ZnSe2 (space group Fm-3m) | PBEsol | computed electronic band gap: 0.00 eV
Ba2 Pd9 Sr1 (space group C2/m), neutral interstitial palladium, 36-atom cell, μ_i = μ_i(pure element) | HSE06 (remark: doubtful: it includes the strain energy of another functional's geometry) | E_form: 1.50 eV
Ag1 Pt3 (space group I4/mmm) | PBEsol | DOS near E_F (about ±0.4 eV): 1.090 states/eV per atom
Br6 Mg1 Rb1 Sb1 (space group P312), (11-20) face, 10.6 Å thick film | PET-OMat-S (machine-learned potential) | specific surface energy: 0.12 J/m²